Computed values

Compound; System; Functional; Remark; d_min(N–Al) [Å]; Maximum N–Al bond length [Å]; Surface–adsorbate N–Ta bond length [Å]
bare AlN(10-10); "surface N atom (bonded to 3 Al, and to Ta of the adsorbate; 0.1 Å above the adsorbate-free surface's top heavy atom) beside reacted TaCl5 (split into Cl4Ta (on Al and N) and Cl (on Al)), coverage 1.08 per nm²"; r2SCAN+rVV10; other products may be lower; 1.90; 1.97; 2.07